compound & system & theory & remark & log10 of the Mo(110)/HfO$_{2}$ uptake rate ratio at 150 °C & log10 of the Mo(110)/HfO$_{2}$ uptake rate ratio at 250 °C & log10 of the Mo(110)/HfO$_{2}$ uptake rate ratio at 350 °C \\
\hline
clean molybdenum (110) versus OH-terminated amorphous HfO$_{2}$ (6.7 OH/nm²) & initial uptake of tetrakis(dimethylamido)hafnium with no inhibitor, gas-phase precursor at a pressure of 10 Pa & transition-state theory on r2SCAN+rVV10 (no better than guessing on published processes) & this method missed its lab check on sticking probabilities; first steps on ideal surfaces, not a film's selectivity; one patch of a glass that a learned potential made; this approach missed its lab check on selectivity; uptake on Mo(110) may be too high & 0.0 & 0.0 & 0.0 \\